Simulation summary

Q: What does r2SCAN meta-GGA give for a neutral scandium-on-lanthanum antisite (ScLa) in Mg6LaSc (space group No. 123) (supercell of 32 atoms)?
A: The average outward relaxation of the first-neighbor shell around the defect is -0.078 angstrom and the greatest distance moved by any host atom is 0.122 angstrom.

Task: estimate the MACE-MPA-0 (machine-learned potential) result for Mg2HgTe3 (space group Cc).
Answer: polycrystalline shear modulus in the Voigt-Reuss-Hill approximation 13.17 GPa, Hill-averaged Young's modulus 34.96 GPa and polycrystalline Poisson's ratio ν (Hill average) 0.327

Q: What does HSE06 hybrid DFT give for the (100) surface of CaPb4S5 (space group Immm) (8.3 Å film)?
A: The theoretical band-gap energy is 2.3 eV.

Task: estimate the HSE06 hybrid DFT result for a neutral vacant zinc site (VZn) in HfZrMoZn (space group No. 99) (supercell of 32 atoms).
Answer: DOS within ~0.4 eV of E_F 0.692 states/eV per atom

Q: What does DFT (PBEsol) give for the (100) face of SnGeTe2 (space group No. 43) (d_slab = 19.4 Å)?
A: The specific surface energy is 0.4 J m⁻².

Task: estimate the DFT (PBEsol) result for a neutral vacant mercury site (VHg) in MgCd2HgSe4 (space group No. 25) (32-atom supercell, elemental reference states).
Answer: E_f 2.6 eV

Q: What does DFT (PBEsol) give for CsNa2TaS4 (space group No. 121)?
A: The volume is 29 Å3/atom.

Q: What does BEEF-vdW give for RuCo4Ga3 (space group P4/mmm)?
A: The magnetic moment per atom is 0.2 Bohr magnetons per atom.

Q: What does DFT (PBEsol) give for the (010) face of PbCd2ZnSe4 (space group No. 8) (d_slab = 6.4 Å)?
A: The ionization energy is 5.3 eV.

Q: What does HISS give for a neutral vacant copper site (VCu) (next to 9 Cu and 3 Si) in Cu5Si (space group No. 189) (supercell of 36 atoms)?
A: The DOS within ~0.4 eV of E_F is 0.242 states/eV per atom.

Task: estimate the LDA+U result for the (100) face of Gd2Au2Sn (space group No. 127) (d_slab = 3.9 Å).
Answer: spin polarisation of the electronic states near the Fermi level 14.22 % and highest spin magnetic moment among all atomic sites 6.979 Bohr magnetons

Task: estimate the GAM result for barium on the cesium site (BaCs) (site 2 of 2) in CsFeF4 (space group No. 129) (substituted fraction x = 1/4) (remark: not the ground state).
Answer: total spin moment m_s of the cell 19 Bohr magnetons and highest spin magnetic moment among all atomic sites 4.101 Bohr magnetons

Q: What does HSE06 hybrid DFT give for BeP2 (space group No. 15)?
A: The theoretical maximum bandgap in the neighbourhood of the Fermi energy is 1.553 eV and the theoretical gap between the highest occupied and lowest unoccupied levels is 1.553 eV.

Task: estimate the DFT (PBEsol) result for a neutral vacant silver site (VAg) (6-fold site) in LaAg5 (space group No. 216) (24-atom host supercell, La-rich regime).
Answer: E_f 0.6 eV

Q: What does DFT (PBEsol) give for sodium on the barium site (NaBa) (site 1 of 2) in hexagonal BaTiO3 (substituted fraction x = 1/6)?
A: The unit-cell edge length a is 5.672 angstrom, the cell parameter along the c axis is 13.83 angstrom, the ⟨d_NN⟩ (dopant site, 12-fold coordination) is 2.849 angstrom and the relative change in volume per atom is -0.869 %.

Task: estimate the BEEF-vdW result for the (110) face of Pd5Sn (space group No. 67) (d_slab = 4.5 Å).
Answer: DOS within ~0.2 eV of E_F 0.983 states/eV per atom

Q: What does HSE06 hybrid DFT give for the (010) face of Pb4SSe3 (space group No. 12) (d_slab = 6.4 Å) (remark: doubtful)?
A: The theoretical lowest direct band-gap energy E_dir is 0.860 eV.

Q: What does HSE06 hybrid DFT give for Sc2Te3 (space group No. 2)?
A: The theoretical maximum bandgap in the neighbourhood of the Fermi energy is 0.859 eV and the theoretical gap between the highest occupied and lowest unoccupied levels is 0.859 eV.

Q: What does r2SCAN meta-GGA give for Co2AlGe (space group P4/mmm)?
A: The DOS within ~0.4 eV of E_F is 0.475 states/eV per atom.

Task: estimate the DFT-LDA result for a two-dimensional crystal of Hf2ZrTiSe8 (space group No. 12) (2-layer) (remark: doubtful: the gap is so narrow that the bands may be crossed or inverted).
Answer: theoretical lowest direct band-gap energy E_dir 0.020 eV

Task: estimate the r2SCAN meta-GGA result for InGaAl2B2P6 (space group No. 1).
Answer: electron effective mass m* 0.35 m_0

Q: What does HLE17 give for the (100) face of ZrTaC2 (space group No. 129) (d_slab = 9.6 Å)?
A: The WF is 4.0 eV.

Q: What does rev-vdW-DF2+SOC give for a thin film exposing the (0001) face of FeCo4 (~8 Å thick ({111} of the parent cubic lattice), outermost Co replaced by Mn)?
A: The WF is 4.0 eV.

Q: What does DFT (PBEsol) give for the (11-20) face of RuCo3Ni3 (space group No. 160) (d_slab = 5.0 Å)?
A: The DOS within ~0.2 eV of E_F is 1.530 states/eV per atom, the spin polarisation of the electronic states near the Fermi level is -54.23 % and the highest spin magnetic moment among all atomic sites is 1.906 Bohr magnetons.